First-principles data

According to HSE06, a Co substitutional on Ge in chalcopyrite magnesium germanium arsenide (1 out of 10) (remark: doubtful: the run may have ended in a false, metastable or unconverged electronic or spin state) has a calculated width of the largest electronic gap close to EF of 1.104 eV, a net spin magnetisation per cell of 1 Bohr magnetons and a maximum site-projected spin moment of 2.011 Bohr magnetons.

At the PBEsol+DMFT level, neutral Cu in an interstitial position in rhombohedral Ni2SrTeO6 (space group R3) (40-atom supercell) shows a largest long-lived d-shell local moment in the paramagnetic state of 1.883 Bohr magnetons and a largest instantaneous d-electron local moment of 1.920 Bohr magnetons.

At the SevenNet-0 (machine-learned potential) level, SrSnF6 (space group Immm) shows a volume per atom of 21.4 A^3/atom.

At the GGA-PBEsol level, tetragonal NbW4 intermetallic (space group I4/m) shows a volume per atom of 16.0 A^3/atom.